Computed values

* V4O7F5 [No. 1]: r2SCAN+U electron effective mass 4.00 m_e
* C13H11N [No. 4]: r2SCAN+rVV10 electron effective mass 2.80 m_e
* K2AgAuF6 [I4/mmm]: r2SCAN electron effective mass 0.62 m_e
* InSiAs [No. 44]: r2SCAN+rVV10 electron effective mass 0.30 m_e
* CaMg14NiO16 [No. 47]: r2SCAN+U electron effective mass 44.00 m_e
* TbH2Br [No. 166]: r2SCAN+rVV10 electron effective mass 0.79 m_e
* C22H16N2O [P1]: r2SCAN+rVV10 electron effective mass 3.90 m_e
* KGaSi [No. 187]: r2SCAN electron effective mass 0.44 m_e
* ordered Rb0.5Li0.5F [No. 15]: r2SCAN electron effective mass 0.56 m_e
* SrNi2TeO6 [R3]: r2SCAN+U electron effective mass 0.40 m_e
* SnS [No. 87]: r2SCAN+rVV10 electron effective mass 0.62 m_e [measured: SnS (Pnma): electron mass 0.45 m_e (density-of-states, approximate)]
* CuIrF6 [C2/c]: r2SCAN electron effective mass 4.70 m_e
* double perovskite Cs2AgCrBr6: r2SCAN+U+rVV10 electron effective mass 0.74 m_e
* Be2(BO3)F [No. 167]: r2SCAN electron effective mass 0.62 m_e
* Cr2Se2IBr [No. 25]: r2SCAN+rVV10 electron effective mass 0.65 m_e
* Bi(HSeO3)(SeO3) [No. 9]: r2SCAN+rVV10 electron effective mass 1.60 m_e
* KCaH3 [No. 62]: r2SCAN electron effective mass 0.60 m_e
* ordered Cs0.25Li0.75Cl [No. 63]: r2SCAN electron effective mass 0.53 m_e
* Ba2CaIn2O6 [No. 139]: r2SCAN electron effective mass 0.35 m_e
* C8H2I3NO4Pb [No. 144]: r2SCAN+rVV10 electron effective mass 1.20 m_e
* Cu17Mg7O24 [No. 25]: r2SCAN electron effective mass 3.80 m_e
* NaSrAlF6 [Pna21]: r2SCAN electron effective mass 0.56 m_e
* C16H12F3NO4 [No. 2]: r2SCAN+rVV10 electron effective mass 4.50 m_e
* CsHo(SeO4)2 [No. 147]: r2SCAN electron effective mass 0.63 m_e